According to LAK ΔSCF on r2SCAN geometries, a Zn atom (neighbours O at 1.96, 2.10, 2.17 and 2.19 Å; H at 1.65 Å; nearest metal Ga at 2.84 Å; 1.65 Å from the defect) at interstitial H (charge -1; as H on metal; nearest metals Zn at 1.6 Å, In at 1.9 Å, Zn at 2.9 Å, In at 3.1 Å and Ga at 3.2 Å) in amorphous InGaZnO4 quenched at 270 K/ps (remark: not checked against measurements; a learned potential made the glass; usually not the lowest form at this charge; without the cell's charged background, about 0.2 eV higher per unit of positive charge) has a Zn 2p core-level binding energy shift relative to the Zn average in the defect-free film of 0.25 eV.